Computed values

We ran N12-SX on a (1 0 0) slab of YScIn2N4 in I-4m2 (9.4 Å film) and found that its calculated smallest direct gap is 2.170 eV.
When KScSeTe in R3m is calculated with HLE17, the calculated smallest direct gap is 1.558 eV.
When LiPoO2Br in P21/m is calculated with HSEsol, the calculated smallest direct gap is 4.325 eV.
We ran HSE on the (100) surface of Li2TlAsS4 in I-42m (16.5 Å film) and found that its calculated smallest direct gap is 2.476 eV.
When a (11-20) slab of SrRhO6At in P312 (5.4 Å film) is calculated with HSE, the calculated smallest direct gap is 2.460 eV.
We ran HSE12 on a (11-20) slab of In4P3As in R3m (8.4 Å film) and found that its calculated smallest direct gap is 2.054 eV.
We ran HSE on BaBi2O6 in P-31m and found that its calculated smallest direct gap is 2.987 eV. Experiment gives it an optical gap of 1.93 eV (diffuse reflectance).
When a (1 1 0) slab of Mg5ZnO6 in P-4m2 (4.0 Å film) is calculated with HSEsol, the calculated smallest direct gap is 2.920 eV.
When the (11-20) surface of CsLaTe2 in R3m (7.0 Å film) is calculated with HISS, the calculated smallest direct gap is 2.225 eV.
We ran HSEsol on a (0 1 0) slab of GaAl2AsSb2 in Cm (4.2 Å film) and found that its calculated smallest direct gap is 2.168 eV.
We ran HSEsol on a (0 0 1) slab of CuGaOS in P21/c (5.9 Å film) and found that its calculated smallest direct gap is 3.411 eV.
We ran HISS+SOC on a two-dimensional (2D) nanosheet of Bi2S2Te in R-3m (2 layers) and found that its calculated smallest direct gap is 0.660 eV.
We ran HSE on Cs2SiH6 in Fm-3m and found that its calculated smallest direct gap is 3.771 eV and its hole mass (harmonic mean over directions) is 1.961 m_e.
We ran rev-vdW-DF2 on ZrSeHI in R3m and found that its calculated smallest direct gap is 1.858 eV.
We ran r2SCAN+D3(BJ)-ATM on the (110) surface of LaTeO4F in C2/m (11.8 Å film) and found that its calculated smallest direct gap is 3.801 eV.
We ran HSEsol on the (100) surface of RbLiCl2 in Cmcm (6.1 Å film) and found that its calculated smallest direct gap is 5.630 eV.
When the (11-20) surface of NaBeSb in P63/mmc (6.2 Å film) is calculated with HSE, the calculated smallest direct gap is 1.799 eV.
We ran r²SCAN on a (311) slab of Li2O (about 14 Å thick, with Na for the outermost Li) and found that its calculated smallest direct gap is 1.901 eV.
When Pb5STe4 in C2/m is calculated with HSE, the calculated smallest direct gap is 1.078 eV.
When a (1 1 0) slab of Ag2GeSbS4 in Pmn21 (10.3 Å film) is calculated with LDA, the calculated smallest direct gap is 1.513 eV.
We ran HISS on a (1 0 0) slab of BeCdSe2 in Pmn21 (9.7 Å film) and found that its calculated smallest direct gap is 3.392 eV.
We ran HSEsol on a (1 0 0) slab of LaSeO3F in P-1 (9.2 Å film) and found that its calculated smallest direct gap is 5.882 eV.
When ReSeTe in P-1 is calculated with HSE06+D3, the calculated smallest direct gap is 1.485 eV.
When a two-dimensional (2D) nanosheet of 1T-SnSSe (1 layer) is calculated with rev-vdW-DF2, the calculated smallest direct gap is 1.296 eV.